According to AM05, Ag2CuAl (space group P4/mmm) (at 16 GPa) has a DOS within ~0.2 eV of EF of 0.269 states/eV per atom.

According to DFT-PBEsol, a sheet of Bi2InSbTe6 (biaxial in-plane strain ε = +0.5%) has a theoretical energy gap of 0.58 eV.

According to PET-OMAD-S (machine-learned potential), SiGe (space group Imm2) has an atomic volume of 21.2 A^3/atom.

According to DFT-r2SCAN, LuInTa2O8 (space group P2) (-1.5% (001) biaxial strain) has an atomic volume of 12.1 A^3/atom.